Calculated properties

CH2NH* → CH2N* + H* on Ru(10-11) by harmonic transition-state theory on optB88-vdW//rev-vdW-DF2 (remark: the same calculation in rev-vdW-DF2 missed its lab check on barriers) → log10 of the forward rate constant in s⁻¹ (200 °C) 2.8, log10 of the forward rate constant in s⁻¹ (300 °C) 4.7, log10 of the forward rate constant in s⁻¹ (400 °C) 6.0, log10 of the backward rate constant in s⁻¹ (300 °C, per site at unit coverages) 1.3, log10 of the reaction probability per collision from the gas (300 °C) 0.0
BHCl* → BCl* + H* on Rh(111) by harmonic transition-state theory on optB88-vdW//rev-vdW-DF2 (remark: the same calculation in rev-vdW-DF2 missed its lab check on barriers; the saddle is mainly another motion than the bond's breaking) → log10 of the forward rate constant in s⁻¹ (200 °C) 12.4, log10 of the forward rate constant in s⁻¹ (300 °C) 12.5, log10 of the forward rate constant in s⁻¹ (400 °C) 12.5, log10 of the backward rate constant in s⁻¹ (300 °C, per site at unit coverages) 4.8
the reaction Ti(HI)(NH)* → Ti(NH)* + HI* on N/Ti-terminated TiN(100) by harmonic transition-state theory on rev-vdW-DF2 (remark: this method missed its lab check on barriers) → log10 of the forward rate constant in s⁻¹ (200 °C) 8.1, log10 of the forward rate constant in s⁻¹ (300 °C) 9.0, log10 of the forward rate constant in s⁻¹ (400 °C) 9.5, log10 of the backward rate constant in s⁻¹ (300 °C, per site at unit coverages) 12.9
reaction MoH2Cp2* + O* → MoH2(Cp)* + cyclo[CH(O)CHCHCHCH]* on Mo(110) by harmonic transition-state theory on RPBE//rev-vdW-DF2 (remark: a lower minimum lies just before the saddle) → log10 of the forward rate constant in s⁻¹ (200 °C, per site at unit coverages) 2.8, log10 of the forward rate constant in s⁻¹ (300 °C, per site at unit coverages) 4.7, log10 of the forward rate constant in s⁻¹ (400 °C, per site at unit coverages) 6.0
cleavage of iodine from surface-bound SiHI, with SiH and I both staying adsorbed, on C54-TiSi2(111) terminated by silicon by harmonic transition-state theory on rev-vdW-DF2 (remark: this method missed its lab check on barriers) → log10 of the forward rate constant in s⁻¹ (200 °C) 8.6, log10 of the forward rate constant in s⁻¹ (300 °C) 9.3, log10 of the forward rate constant in s⁻¹ (400 °C) 9.8, log10 of the backward rate constant in s⁻¹ (300 °C, per site at unit coverages) 8.3
*SiCl2CH2CHCH2 → *SiClCH2CHCH2 + *Cl on the Ni/Si-terminated NiSi(111) facet by harmonic transition-state theory on RPBE//rev-vdW-DF2 → log10 of the forward rate constant in s⁻¹ (200 °C) 11.5, log10 of the forward rate constant in s⁻¹ (300 °C) 11.8, log10 of the forward rate constant in s⁻¹ (400 °C) 12.0
reaction Si3H8* + Br* → SiH3SiH2SiH2* + HBr* on Si-terminated tetragonal MoSi2(112) by harmonic transition-state theory on RPBE//rev-vdW-DF2 → log10 of the forward rate constant in s⁻¹ (200 °C, per site at unit coverages) -3.4, log10 of the forward rate constant in s⁻¹ (300 °C, per site at unit coverages) -0.7, log10 of the forward rate constant in s⁻¹ (400 °C, per site at unit coverages) 1.2, log10 of the backward rate constant in s⁻¹ (300 °C, per site at unit coverages) 4.9
elementary step Al(CH3CH(CH2)CH3)Cl* → AlCl* + CH3CH(CH2)CH3* over γ-TiAl(110) with Al termination by harmonic transition-state theory on optB88-vdW//rev-vdW-DF2 (remark: the same calculation in rev-vdW-DF2 missed its lab check on barriers) → log10 of the forward rate constant in s⁻¹ (200 °C) 7.9, log10 of the forward rate constant in s⁻¹ (300 °C) 8.7, log10 of the forward rate constant in s⁻¹ (400 °C) 9.2, log10 of the backward rate constant in s⁻¹ (300 °C, per site at unit coverages) 11.3
reaction Ir(Cp)* → Ir(cyclo[CCHCHCHCH])* + H* on Ir(111) by harmonic transition-state theory on rev-vdW-DF2 (remark: this method missed its lab check on barriers) → log10 of the forward rate constant in s⁻¹ (200 °C) -1.8, log10 of the forward rate constant in s⁻¹ (300 °C) 0.7, log10 of the forward rate constant in s⁻¹ (400 °C) 2.4, log10 of the backward rate constant in s⁻¹ (300 °C, per site at unit coverages) 6.3
cyclo[CH2CH2CH2CH2CH]* → cyclo[CH2CH2CH2CHCH]* + H* on Si-terminated IrSi(011) (b < a < c) by harmonic transition-state theory on RPBE//rev-vdW-DF2 → log10 of the forward rate constant in s⁻¹ (200 °C) 3.2, log10 of the forward rate constant in s⁻¹ (300 °C) 4.9, log10 of the forward rate constant in s⁻¹ (400 °C) 6.1, log10 of the backward rate constant in s⁻¹ (300 °C, per site at unit coverages) 8.3
CH3CC* + O* → CH2CC* + OH* on Cu(111) by harmonic transition-state theory on RPBE//rev-vdW-DF2 → log10 of the forward rate constant in s⁻¹ (200 °C, per site at unit coverages) 6.6, log10 of the forward rate constant in s⁻¹ (300 °C, per site at unit coverages) 7.5, log10 of the forward rate constant in s⁻¹ (400 °C, per site at unit coverages) 8.2, log10 of the backward rate constant in s⁻¹ (300 °C, per site at unit coverages) 11.7
CH3C(CH2)(CH3)N* → CH3C(CH3)N* + CH2* on W(110) by harmonic transition-state theory on optB88-vdW//rev-vdW-DF2 (remark: the same calculation in rev-vdW-DF2 missed its lab check on barriers) → log10 of the forward rate constant in s⁻¹ (200 °C) 7.8, log10 of the forward rate constant in s⁻¹ (300 °C) 8.8, log10 of the forward rate constant in s⁻¹ (400 °C) 9.5, log10 of the backward rate constant in s⁻¹ (300 °C, per site at unit coverages) 4.1
the reaction AlH(CH3)* → AlH* + CH3* on Al-terminated Al3Ti(110) by harmonic transition-state theory on optB88-vdW//rev-vdW-DF2 (remark: the same calculation in rev-vdW-DF2 missed its lab check on barriers; the saddle is mainly another motion than the bond's breaking) → log10 of the forward rate constant in s⁻¹ (200 °C) 6.9, log10 of the forward rate constant in s⁻¹ (300 °C) 7.9, log10 of the forward rate constant in s⁻¹ (400 °C) 8.6, log10 of the backward rate constant in s⁻¹ (300 °C, per site at unit coverages) 11.4
Al(N(CH3)3)* → Al* + N(CH3)3* on Al/Co-terminated CoAl(110) by harmonic transition-state theory on RPBE//rev-vdW-DF2 → log10 of the forward rate constant in s⁻¹ (200 °C) 2.9, log10 of the forward rate constant in s⁻¹ (300 °C) 4.8, log10 of the forward rate constant in s⁻¹ (400 °C) 6.1, log10 of the backward rate constant in s⁻¹ (300 °C, per site at unit coverages) 12.1